* elementary step H<sub>2</sub>* → 2H* on Ru(10-15) in the presence of 2.4 acac* per nm², 1.69 nm² cell, acac: acetylacetonate: rev-vdW-DF2 (remark: this method missed its lab check on clean surfaces' barriers) E<sub>a</sub>,rev (from separately adsorbed products) 0.65 eV, transition-state energy relative to the gas-phase reactant -0.44 eV
* clean Co(0001) surface, Pt atom (bonded to 7 C) of intact adsorbed Pt(MeCp)Me3, surface concentration Γ = 1.19 nm⁻²: r2SCAN ΔSCF on r2SCAN+rVV10 geometries (remark: not checked against measurements; at best metastable, as a reacted form is lower; less sure for a transition metal in a compound) initial-state part of the Pt 4f7/2 shift (relative to Pt bonded to 8 C in gaseous Pt(MeCp)Me3, after adding the adsorbate-free surface's work function) 1.60 eV
* ZnTe, chlorine-for-tellurium substitution (Cl<sub>Te</sub>), total magnetic moment 1 μB for q = 0 and 0 μB for q = -1: DD-r2SCAN (remark: one charge is never the lowest (negative U); one vibration describes it poorly; such barriers missed their lab check, and real ones can be far lower) classical electron capture barrier at charge 0 from the configuration coordinate diagram 0.21 eV, classical activation energy for hole capture at charge -1, from the CC diagram 1.32 eV
* reaction Mo((CH3)3CN)2(N(CH3)2)2(g) + 2 SiCl4(g) + 2 H2(g) → MoSi2(s) + 2 CH3C(CH2)CH3(g) + 2 CH3NCH2(g) + N2(g) + 8 HCl(g): optB88-vdW//rev-vdW-DF2 (remark: this method missed its lab check, putting depositions too far uphill) ΔE<sub>elec</sub> of reaction 9.20 eV, Gibbs reaction energy at 200 °C, all gases at 1 bar each 2.66 eV, Gibbs reaction energy at 300 °C, all gases at 1 bar each 1.45 eV, Gibbs reaction energy at 400 °C, all gases at 1 bar each 0.25 eV